Calculated properties

MgHf3Zn2Al18 (Pmm2) was studied in DFT (r2SCAN), where its ΔHf equals -0.20 eV per atom. NiIn3V4O16 (C2/m) was studied in r2SCAN+U, where its ΔHf equals -2.08 eV per atom. YSGG garnet was studied in DFT-PBEsol, where its ΔHf equals -3.06 eV per atom. Within r2SCAN+U+rVV10, NiTc2O8 (P-3m1) is found to have a ΔHf of -1.49 eV per atom. Within DFT (r2SCAN), Ta3AlSi5 (C2) is found to have a ΔHf of -0.45 eV per atom. Nd15Bi2O4(AsO4)15 (P1) was studied in DFT (r2SCAN), where its ΔHf equals -2.45 eV per atom. Within DFT (r2SCAN), Mg2RhAl (P63/mmc) is found to have a ΔHf of -0.51 eV per atom. YScN2 (R-3m) was studied in r2SCAN+rVV10, where its ΔHf equals -2.09 eV per atom. double perovskite strontium aluminum tantalate (Fm-3m) was studied in DFT (r2SCAN), where its ΔHf equals -3.37 eV per atom. Ta7V12WS38 (P3) was studied in DFT (r2SCAN), where its ΔHf equals -1.11 eV per atom. Within DFT (r2SCAN), Ti2Pt3AuAl14 (I4/mmm) is found to have a ΔHf of -0.68 eV per atom. Within DFT-PBEsol, CsLaCu2OI4 (P2/m) is found to have a ΔHf of -1.33 eV per atom. bismuth phosphate (I41/a) was studied in DFT (r2SCAN), where its ΔHf equals -2.04 eV per atom. In the lab, BiPO4 (monoclinic, P21/c) shows a formation enthalpy of -1173 kJ/mol. OsIr3 (Pm-3m) was studied in r2SCAN+rVV10, where its ΔHf equals 0.03 eV per atom. ScZrGe2 (Cmcm) was studied in DFT (r2SCAN), where its ΔHf equals -0.86 eV per atom. Within DFT (r2SCAN), aluminum antimonate (I41md) is found to have a ΔHf of -2.31 eV per atom. Within DFT (r2SCAN), Pt2Cd5 (Ibam) is found to have a ΔHf of -0.30 eV per atom. Sc7HfV7O28(CO4) (Cm) was studied in DFT (r2SCAN), where its ΔHf equals -3.04 eV per atom. Within HSEsol, ZnIn2F6 (Pnma) is found to have a ΔHf of -2.38 eV per atom. Ta2Co2AlGe (P-4m2) was studied in DFT (r2SCAN), where its ΔHf equals -0.29 eV per atom. Within r2SCANh, Ag2AlBSe4 (I-4) is found to have a ΔHf of -0.47 eV per atom. Within DFT (r2SCAN), MgTi4C2N3 (R-3m) is found to have a ΔHf of -1.41 eV per atom. AgScS2 (Pnma) was studied in DFT (r2SCAN), where its ΔHf equals -1.41 eV per atom. Sr2ZrTi2O8 (C2) was studied in DFT (r2SCAN), where its ΔHf equals -3.45 eV per atom. La11Cr4ThN20 (P4) was studied in DFT-PBEsol, where its ΔHf equals -1.33 eV per atom. Within DFT (r2SCAN), RbNaLiTlF6 (P21) is found to have a ΔHf of -2.63 eV per atom. barium hexafluorostannate (R-3) was studied in r2SCAN+rVV10, where its ΔHf equals -3.43 eV per atom. Within DFT (r2SCAN), Ti8N11 (C2/m) is found to have a ΔHf of -1.49 eV per atom. LaInN2 (R-3m) was studied in DFT (r2SCAN), where its ΔHf equals -0.72 eV per atom. Sc6SbSe3 (P21/m) was studied in DFT (r2SCAN), where its ΔHf equals -1.28 eV per atom. Within r2SCAN+rVV10, ordered CdTe0.25Se0.75 (P-43m) is found to have a ΔHf of -0.66 eV per atom. Mg26Cd9SnTe36 (P-4m2) was studied in HSEsol, where its ΔHf equals -0.86 eV per atom.